r²SCAN predicts that a (10-12)-oriented surface of Ca6NiCu5As6 in P-62m (spin polarization neglected) has a workfunction of 3.45 eV. r²SCAN predicts that a (001)-oriented surface of KTi2Ta4Bi2 in I4/mmm has a workfunction of 2.19 eV. r²SCAN gives a (21-30)-oriented surface of Hf in P6/mmm a workfunction of 3.94 eV. Experimentally, Hf (P63/mmc) has a work function of 3.9 eV (commercially pure, 0.2-3% Zr). r²SCAN gives the (101) surface of Os4ZnAl6Si in C2 a workfunction of 4.71 eV.